| crystal | space group | system | theory | result |
|---|---|---|---|---|
| RhPd5 | Cmmm | (010) surface, 17.4 Å film | vdW-DF-cx | near-Fermi-level density of states (DOS, window half-width ≈ 0.2 eV) 2.106 states/eV per atom |
| rhombohedral Cd₃ZnS₃Te(11-20) slab | No. 160 | film 8.3 angstroms in thickness | r²SCAN | electron affinity (EA) 4.4 eV |
| hexagonal CaAg₆Ga₄ | No. 187 | Cd_Ga (9-fold site), 1 of 12 replaced | HSE | energy of substitution 0.3 eV |
| Sc2CoSiGe | C2/m | (010) surface, 3.9 Å film | GGA-PBEsol | surface formation energy 2.0 J/m² |